Simulation summary

Task: estimate the HSE06 ΔSCF on r2SCAN+rVV10 geometries result for a C atom (bonded to 3 H and Si; one of 3 alike) of intact adsorbed SiMe3(NEt2) on dried amorphous SiO2 surface with strained, exposed Si and a free OH density of 1.4 nm⁻² (surface coverage 0.69 nm⁻²) (remark: not checked against measurements; one small patch, and a learned potential made the glass; the surface is metastable, as it has a lower form).
Answer: core-level C 1s binding-energy shift (relative to C bonded to 3 H and Si in gaseous SiMe3(NEt2)) 0.93 eV

Task: estimate the rev-vdW-DF2 result for Ru(0001) with adsorbed CH2C(CH)O (remark: this method missed its lab check).
Answer: ΔEf (vs. CH4(g), H2O(g), H2(g)) 2.78 eV

Q: What does HSE06 on r2SCAN+rVV10 geometries give for wurtzite-type Al0.75Sc0.25N containing Zr at 18.8% of cation sites and charge-balancing cation vacancies at 6.25% of cation sites (zero pressure, one Al24Sc12Zr9N48 SQS) (remark: this method missed its lab check)?
A: The computed band gap Eg (counting any defect levels) is 2.97 eV.

Q: What does r2SCAN+rVV10 give for SiH2 adsorbed on the clean Ir(111) surface (coverage 0.98 per nm², reacted: split into SiH (on Ir) and H (on Ir), 1 Si-H bond opened) (remark: this method missed its lab check)?
A: The reactive adsorption energy relative to the gas-phase molecule (negative = exothermic) is -5.57 eV.

Q: What does r2SCAN-D4//ωB97X-D3(BJ) give for the process e⁻ + Ni(PF3)3 → Ni(PF3)2 + PF3⁻ (dissociative attachment, gas phase) (remark: not checked against measurements)?
A: The thermochemical threshold Eth(0 K) is 1.93 eV.

Task: estimate the optB88-vdW//rev-vdW-DF2 result for RuH(PF3)4 on Al-terminated RuAl(100) (remark: the same calculation in rev-vdW-DF2 missed its lab check; some starts fell apart, so it may be short-lived).
Answer: formation energy relative to Ru(s), HF(g), PH3(g) and H2(g) -10.04 eV

Task: estimate the scalar-relativistic LDA result for the Cu + Ge system (two neutral atoms in free space) (lowest-lying state found, unrestricted orbitals) (remark: unlike r2SCAN's).
Answer: twice the total spin projection (2S_z) at 1.4 Å 1

Q: What does rev-vdW-DF2 give for Sc(CH3NCH2)(N(CH3)2)2 adsorbed on Sc/Si-terminated ScSi(010) (axes c < a < b) (remark: this method missed its lab check; the program warned about an electronic state)?
A: The formation energy relative to Sc(s), CH4(g), NH3(g) and H2(g) is 0.79 eV.

Q: What does scalar-relativistic r2SCAN give for the Ta + Ir system (two neutral atoms in free space) (lowest-energy state found, with respect to the isolated atoms) (remark: not checked against measurements)?
A: The V(r = 1 Å) is 276.4 eV.

Q: What does r2SCAN meta-GGA give for polar orthorhombic (Pca21) HfO2 ((111) film at +1% biaxial strain) (remark: not checked against measurements)?
A: The cell length a is 5.272 Å, the lattice parameter b is 5.050 Å and the c-axis lattice parameter is 5.075 Å.

Q: What does CCSD(T)//ωB97X-D3(BJ) give for the gas-phase dissociative electron attachment e⁻ + Ru(CO)3 → Ru(CO)2⁻ + CO (remark: not checked against measurements)?
A: The thermochemical threshold Eth(0 K) is 0.25 eV.

Q: What does rev-vdW-DF2 give for Mo(cyclo[C(CHCH3)CHCHCHCHCH])(PhEt) adsorbed on Mo(110) precovered with 9.1 O per nm² (1.75 nm² cell, PhEt: ethylbenzene) (remark: this method missed its lab check on clean surfaces)?
A: The formation energy E_f with respect to solid molybdenum and gaseous CH4 and H2 is 13.40 eV.

Task: estimate the scalar-relativistic r2SCAN result for the He + Ti system (two neutral atoms in free space) (lowest-energy electronic state found).
Answer: E(HOMO) at a distance of 2 Å -2.86 eV, E(HOMO) at a distance of 2.2 Å -2.83 eV and E(HOMO) at a distance of 2.4 Å -2.81 eV

Task: estimate the rev-vdW-DF2//PBE0-D3(BJ) result for the gas-phase reaction Al(C2H5)2(MeCp) → AlH(C2H5)(MeCp) + C2H4 (remark: the same calculation in ωB97M-V missed its lab check).
Answer: ΔrH(298 K) 105.0 kJ/mol

Task: estimate the r2SCAN + T-matrix and Boltzmann transport result for In on Ga's site in zinc-blende GaP (F-43m) (neutral, 1e20 defects/cm³) (remark: this method missed its lab check).
Answer: mode-averaged phonon-defect scattering rate at 0.5 THz with only the interatomic force constants (IFCs) perturbed 0.0010 ns⁻¹, mode-averaged phonon-defect scattering rate at 1 THz with only the interatomic force constants (IFCs) perturbed 0.018 ns⁻¹, mode-averaged phonon-defect scattering rate at 1.5 THz with only the interatomic force constants (IFCs) perturbed 0.13 ns⁻¹, mode-averaged phonon-defect scattering rate at 2 THz with only the interatomic force constants (IFCs) perturbed 0.96 ns⁻¹ and mode-averaged phonon-defect scattering rate at 3 THz with only the interatomic force constants (IFCs) perturbed 20 ns⁻¹

Q: What does LAK on r2SCAN geometries give for an O atom (bonded to 2 In, 1 Ga and 1 Zn; to 2 In and 1 Ga without the defect; 3.20 Å from the defect) at interstitial H (charge -1; as H on metal; nearest metals In at 1.8 Å, In at 1.9 Å, Ga at 3.1 Å, Ga at 3.2 Å and Zn at 3.4 Å) in amorphous InGaZnO4 (remark: such values missed their lab check; a learned potential made the glass; usually not the lowest form at this charge; includes a lasting rearrangement of the glass)?
A: The C_Q (e²qQ/h) of ¹⁷O is 4.72 MHz.

Task: estimate the HSE06 hybrid DFT result for a substitutional iridium atom (IrSi) in diamond cubic silicon (Fd-3m) (most stable configuration of each charge state) (remark: the spin is unsure).
Answer: relaxation volume ΔV_rel of the -1 charge state, Fermi energy at the valence band edge -4.2 Å³, relaxation volume in charge state -1 with the Fermi level at the conduction band minimum -1.4 Å³, minimum dE_f/dε over defect orientations for biaxial tensile strain in the (001) plane, q = -1, EF at the VBM -48 meV/%, biaxial strain coefficient of the defect formation energy ((001) plane, tensile positive), highest value over all orientations, charge state -1, Fermi energy at the valence-band edge 73 meV/%, strain derivative of the defect formation energy for uniaxial stress along [110] (tensile strain positive), charge state -1, EF at the VBM, minimum over defect orientations -108 meV/% and max ∂E_form/∂ε for [110] uniaxial stress, tension positive, maximum taken over orientations, charge state q = -1, εF = VBM 63 meV/%

Task: estimate the rev-vdW-DF2//r2SCAN+rVV10 result for the reaction HfCl4 → HfCl3* + Cl* (dissociative adsorption) on (110) face of tungsten with 0.5 monolayer of atomic oxygen in a (2×1) superstructure on threefold-coordinated hollow sites (surface supercell of 1.13 nm²) (remark: not checked against measurements).
Answer: energy of adsorption before reaction, with negative values for bound states -1.76 eV, energy of the product relative to the separated reactants -1.88 eV and product energy referenced to the separated reactants, at the energetically preferred site found -2.11 eV

Q: What does r2SCAN meta-GGA give for N_O in amorphous In-Ga-Zn-O (In:Ga:Zn = 1:4:1) (O position with first-shell Ga at 1.88, 1.89, 2.00 Å in the undefected host, EF at the CB minimum, (1/2)N2 and (1/2)O2 as energy references) (remark: a learned potential made the glass; not checked against measurements, and a related check on crystals missed; a single hole may be bound too weakly; one site in one model; may include the glass's own relaxation)?
A: The formation energy at charge 0 is 4.82 eV.

Q: What does r2SCAN meta-GGA give for P21/c-phase Hf0.5Zr0.5O2 with 6.25% of cation sites La, 3.12% of cation sites Ge and 1.56% of O sites vacant to compensate charge (zero pressure, one Zr15Hf14La2GeO63 SQS) (remark: not checked against measurements)?
A: The mean high-frequency relative permittivity is 4.67.

Q: What does PBEsol on r2SCAN+rVV10 geometries give for the perovskite polymorph of SrTiO3 ((110) thin film at a biaxial misfit strain of -0.5%, Cm symmetry, a ≤ b in pseudocubic notation) (remark: this method missed its lab check; its symmetry isn't settled)?
A: The electronic dielectric constant along a is 6.30, the ε∞ along b is 6.30 and the clamped-ion dielectric constant in the c direction is 6.31.

Task: estimate the RPBE//r2SCAN+rVV10 result for the reaction SiMe2(NMe2)2 → C6H17N2Si* + H* (by C-H scission; SiMe2(NMe2)2 = bis(dimethylamino)dimethylsilane) on clean Pt(111) surface (supercell area of 1.07 nm²) (remark: not checked against measurements; its electronic state is in doubt).
Answer: energy of the adsorbed products relative to the separated reactants 0.86 eV

Task: estimate the scalar-relativistic r2SCAN result for the Cs + Pt system (two neutral atoms in free space) (lowest-lying state found, unrestricted orbitals).
Answer: ⟨S²⟩ at 1.5 Å 0.76, ⟨S²⟩ at 1.6 Å 0.76, ⟨S²⟩ at 1.8 Å 0.76, ⟨S²⟩ at 2 Å 0.76, ⟨S²⟩ at 2.2 Å 0.76 and ⟨S²⟩ at 2.4 Å 0.76

Task: estimate the r2SCAN+rVV10 on rescaled rev-vdW-DF2 geometries result for Al_Si in ZrSi2(021) (Si termination, depth 0.4 Å) (axes c < a < b) (remark: the same calculation in rev-vdW-DF2 missed its lab check on pure metals).
Answer: reaction energy ΔE for host + Al(s) → Al-substituted host + Si(s) 0.49 eV and seg. energy (ref. like site at depth 5.3 Å, negative favors this site) 0.16 eV

Q: What does HSE06 hybrid DFT give for the boron-hydrogen pair (B(Si)–H(i)) in disilicon dinitride oxide (Si2N2O) (Cmc2_1) (charge -1, spin 1/2, about C1 symmetry, nucleus: O with 2 Si at 1.62 Å, 2.49 Å from the atom with the most spin) (remark: this charge is never the stable one)?
A: The Np↑ − Np↓ in the atom's PAW sphere is 0.013 electrons.

Task: estimate the transition-state theory on optB88-vdW//r2SCAN+rVV10 result for the reaction [C4H10O3Si]H* + MoCl5 → [C4H10O3Si]MoCl4* + HCl at a full inhibitor layer of butyltrihydroxysilane (bound by Si(nBu)(OH)3 + OH* → SiC4H11O3* + H2O; 3.6 per nm²), less one molecule per cell, on amorphous Al2O3 with 7.2 OH/nm² (supercell area 1.11 nm², p_gas = 10 Pa) (remark: not checked against measurements; one patch of a glass that a learned potential made; the reference layer relaxed to a lower form; the slab has a lower form; with estimated vibrations).
Answer: log10 of the site-normalised net rate (s⁻¹) at 250 °C, parallel reactions not considered 4.0, log10 of the site-normalised net rate (s⁻¹) at 400 °C, parallel reactions not considered 3.8 and log10 of the site-normalised net rate (s⁻¹) at 550 °C, parallel reactions not considered 3.3

Task: estimate the HISS result for oxygen vacancy near the a-Al2O3/a-InGa3Zn2O8 interface (z = 0.7 Å into amorphous Al2O3, with z = 0 at interface 1) (remark: one site in one model; one charge is only metastable; a lower structure may be missing; the same calculation in HSE06 missed its lab check).
Answer: Et − Ev (+2/+1), a-InGa3Zn2O8 5.34 eV and Et − Ev (+2/0), a-InGa3Zn2O8 4.71 eV

Task: estimate the B2GP-PLYP-D3(BJ)//ωB97X-D3(BJ) result for the gas-phase ion-pair formation e⁻ + GaH2(NMe3) → GaH2⁻ + NMe3⁺ + e⁻ (remark: not checked against measurements).
Answer: thermochemical threshold Eth(0 K) 7.61 eV

Q: What does B3LYP-D4/C-PCM with 12 explicit outer waters give for Cu(NO3)2(H2O)2⁻ (aq) (tetrahedral, singlet, ligand bound by 2 O; ligand, in any protonation state: nitrate)?
A: The avg. d(Cu–O_ligand) is 2.233 Å, the mean Cu–O(H2O) bond length is 2.072 Å, the number of H-bonds donated to outer-shell waters is 2 and the H-bond count with outer waters (solute as acceptor) is 9.

Task: estimate the DFT-LDA result for the perovskite polymorph of SrGeO3 (stress-free I4/mcm crystal, a ≤ b ≤ c along the pseudocubic cell edges) (remark: the same calculation in r2SCAN+rVV10 missed its lab check; its symmetry isn't settled; the gap is narrow, which makes responses unsure).
Answer: relative contribution of the soft mode to the lattice dielectric constant along a 0.20, proportion of the ionic dielectric response along b arising from the soft phonon 0.20 and soft-mode fraction of the ionic dielectric tensor component ε_ion,cc 0.14

Q: What does r2SCAN+rVV10 give for La-doped m-ZrO2 (P21/c), 6.25 cat% La, with 1.56% compensating O vacancies (epitaxially strained to the (001) plane of the polar phase at -2% biaxial strain, in its own lowest-energy orientation, single Zr30La2O63 SQS)?
A: The CN_eff(La) is 6.0, the average length of bonds to La is 2.350 Å, the CN_eff(Zr) is 6.5, the average length of bonds to Zr is 2.125 Å, the CN_eff(O) is 3.3 and the average length of bonds to O is 2.129 Å.

Q: What does ωB97M-V//ωB97X-D3(BJ) give for gaseous AlMe2(NHtBu) (name: (tert-butylamido)dimethylaluminium) (remark: not checked against measurements)?
A: The adiabatic ionization potential is 7.94 eV.